Computed values

Q: What does r²SCAN give for Ca₂CuAuN (space group P2₁/m, monoclinic)?
A: The magnitude of the N quadrupole coupling constant is 1.21 MHz and the position of the highest-frequency peak in the nitrogen NQR spectrum is 0.997 MHz.

Task: estimate the r2SCAN+rVV10 result for CuSbTe (space group C2/m, monoclinic).
Answer: (ρλ)_max (worst transport axis) 519 ×10⁻¹⁶ Ω m²

Task: estimate the r²SCAN result for MgZr₃Co₈ (space group R3m, rhombohedral).
Answer: D(EF) 1.00 per eV per atom

Task: estimate the r2SCAN+U+rVV10 result for C4H8CuN2O6 (space group P21/c).
Answer: mean Bader charge on nitrogen atoms -1.36 e, mean Bader charge on hydrogen atoms 0.30 e, mean Bader charge on copper atoms 1.32 e, mean Bader charge on carbon atoms 1.62 e and mean Bader charge on oxygen atoms -1.25 e

Task: estimate the r2SCAN+rVV10 result for Y4Te3S (space group R-3m).
Answer: elastic shear modulus 34.3 GPa, tensile modulus 89.0 GPa, Poisson's ratio ν 0.30, density ρ 5.95 g/cm³, bulk modulus 73.0 GPa and universal elastic anisotropy index 2.9

Task: estimate the r²SCAN result for Sc4Mg5Ag (space group P4/mmm).
Answer: average Bader volume of Sc 18.5 Å³, average Bader volume of Mg 22.2 Å³ and average Bader volume of Ag 37.0 Å³

Task: estimate the r2SCAN+U+rVV10 result for TlMoBr₆ (space group P1̄, triclinic).
Answer: Tl 6s electron count per atom (filled states) 1.3, DOS-weighted average of E − E_VBM over occupied Tl 6s states -5.73 eV, Tl 6p electron count per atom (filled states) 1.3, Mo 4d electron count per atom (filled states) 4.6, DOS-weighted average of E − E_VBM over occupied Mo 4d states -2.62 eV and Br 4p electron count per atom (filled states) 5.3

Task: estimate the r²SCAN result for LaNiCuGa2 (space group P4/nmm).
Answer: density ρ 7.46 g/cm³